Calculated properties

Calculations on Mg2Te2O7 [Cm] with DFT (r2SCAN) yield a formation energy of -1.79 eV per atom.

With r2SCAN + spin-orbit coupling, we obtain for hole carriers in AgInTe2 (silver indium telluride) [Pna2_1, no. 33] (remark: The undoped crystal's own electrons and holes change the coefficient by 10 μV/K or more up to 10¹⁸ per cm³ at 600 K and up to 10¹⁹ at 900 K, and the second set's often at heavier doping and lower temperature too. Those values, of which some even have their sign reversed, hang on the gap, and on giving electrons and holes the same relaxation time. r2SCAN usually makes a gap too narrow. HSE06 gives these bands a gap of 0.85 eV) a Seebeck coefficient at 900 K (doping 1e+18 per cm³) of -56 μV/K, a Seebeck coefficient at 900 K (doping 1e+19 per cm³) of 380 μV/K, a Seebeck coefficient at 900 K (doping 1e+20 per cm³) of 226 μV/K and a Seebeck coefficient at 900 K (doping 1e+21 per cm³) of 74 μV/K.

With r2SCAN + spin-orbit coupling, we obtain for hole carriers in PdHfSi [Pnma, no. 62] (remark: The undoped crystal's own electrons and holes change the coefficient by 10 μV/K or more up to 10²⁰ per cm³ at 300 K, up to 10²¹ at 600 K and up to 10²¹ at 900 K, and the second set's often at heavier doping and lower temperature too. Those values, of which some even have their sign reversed, hang on the overlap, and on giving electrons and holes the same relaxation time. HSE06 gives these bands no gap) a Seebeck coefficient at 300 K (doping 1e+18 per cm³) of -1 μV/K, a Seebeck coefficient at 300 K (doping 1e+19 per cm³) of 1 μV/K, a Seebeck coefficient at 300 K (doping 1e+20 per cm³) of 16 μV/K and a Seebeck coefficient at 300 K (doping 1e+21 per cm³) of 51 μV/K.

With r2SCAN + spin-orbit coupling, we obtain for conduction-band electrons in wurtzite zinc(II) sulfide a Seebeck coefficient at 600 K (doping 1e+18 per cm³) of -379 μV/K and a Seebeck coefficient at 600 K (doping 1e+20 per cm³) of -61 μV/K.